Computed values

crystal & space group & case & functional & remark & result \\
\hline
GaAs & F4̄3m & Be substituting for Ga at the (110) antiphase boundary, after in-plane rigid-body translation from the ideal structure, charge state -1, relative to the same site in the bulk & r²SCAN (VASP) & not checked against measurements & segregation energy at a site with 1 gallium and 3 arsenic neighbours, 0.9 Å from the fault centre 0.281 eV; E_site at d = 3.0 Å from the fault center (next to 4 As) 0.008 eV; E_site at d = 5.0 Å from the fault center (next to 4 As) -0.004 eV; E_site at d = 7.0 Å from the fault center (next to 4 As) 0.015 eV \\
SiC & P63mc & S on Si's site at the quadruple Shockley stacking fault (4,4) on (0001), 4H polytype, Zhdanov numbers counted towards the Si face, charge 0, relative to its cubic site in the bulk & PBEsol on rescaled r²SCAN geometries (VASP) & not checked against measurements; a lower structure may be missing & relative defect energy ΔE at a hexagonal (h) site 0.9 Å from the fault mid-plane towards the anion-polar face 0.005 eV; site energy at 1.6 Å from the fault center toward the cation face (cubic stacking) -0.068 eV; site energy at 3.5 Å from the fault center toward the anion face (cubic stacking) -0.128 eV \\
Ge & Fd3̄m & Cu occupying an interstitial site at a (111) extrinsic fault, q = +1, with respect to the lowest-energy site in the bulk & HSE06 on r²SCAN geometries (VASP) & not checked against measurements & E_site at d = 1.7 Å from the fault center (next to 6 Ge) -0.062 eV \\
Si & Fd3̄m & K occupying an interstitial site at a (111) extrinsic fault, q = +1, with respect to the lowest-energy site in the bulk & r²SCAN (VASP) & not checked against measurements & E_site at d = 0.4 Å from the fault center (next to 10 Si) -0.003 eV; E_site at d = 3.1 Å from the fault center (next to 6 Si) -1.603 eV; E_site at d = 5.9 Å from the fault center (next to 10 Si) -0.004 eV; E_site at d = 14.5 Å from the fault center (next to 2 Si) 0.488 eV \\